First-principles data

Crystal  System  Method  Remark  Result
bare Ru(0001)  reaction Ta(NtBu)(NMe2)3 → Ta(NtBu)(NMe2)2* + NMe2* (Ta(NtBu)(NMe2)3 = (tert-butylimido)tris(dimethylamido)tantalum) at a full inhibitor layer of butanethiol (bound by BuSH → C4H9S* + ½ H2; 5.7 per nm²), 1.57 nm² cell  rev-vdW-DF2//r2SCAN+rVV10  not checked against measurements; a surface atom is drawn up, over an unknown barrier; from a constrained structure, not a true saddle  saddle-point energy relative to the isolated reactants 6.94 eV; ΔE‡ (from the adsorbed state) 7.59 eV; ΔE$_{TS}$, inhibited minus uninhibited surface, each at its best site 9.85 eV
clean Cu(111)  reaction [C8H17O3P]H* + Ru(EtCp)2 → [C8H17O3P]Ru(EtCp)* + EtCpH (Ru(EtCp)2 = bis(ethylcyclopentadienyl)ruthenium) at a full inhibitor layer of octylphosphonic acid (bound by OctPO3H2 → PC8H18O3* + ½ H2; 5.4 per nm²), cell footprint 1.48 nm²  r2SCAN+rVV10  not checked against measurements; from a constrained structure, not a true saddle  saddle-point energy relative to the isolated reactants 11.24 eV; ΔE‡ (from the adsorbed state) 11.73 eV
amorphous SiO$_2$ with 4.1 OH per 100 Å² of surface  reaction O-H* + HfCl4 → O-HfCl3* + HCl at a full inhibitor layer of (dimethylamino)dimethyl(octyl)silane (bound by SiMe2(nOct)(NMe2) + H* → SiC10H23* + C2H7N; 2.8 per nm²), less one molecule per cell,, cell footprint 1.45 nm²  ωB97M-V//r2SCAN+rVV10  not checked against measurements; an unconfirmed saddle; one patch of a glass that a learned potential made; the reference layer relaxed to a lower form; the slab has a lower form  saddle-point energy relative to the isolated reactants -0.21 eV; ΔE‡ (from the adsorbed state) 0.86 eV; ΔE$_{TS}$, inhibited minus uninhibited surface, each at its best site 0.50 eV
clean (100)-oriented TiN surface  reaction Mo(CO)6 → Mo(CO)5* + CO* at a full inhibitor layer of hexafluoroacetylacetone (enol) (bound by Hhfac → C5HO2F6* + ½ H2; 2.8 per nm²), less one molecule per cell,, cell footprint 1.78 nm²  r2SCAN+rVV10  not checked against measurements; its electronic state is in doubt  saddle-point energy relative to the isolated reactants 0.74 eV; ΔE‡ (from the adsorbed state) 1.54 eV; ΔE$_{TS}$, inhibited minus uninhibited surface, each at its best site 1.83 eV; ΔE$_r$ for forming the adsorbed products from the non-interacting reactants -0.02 eV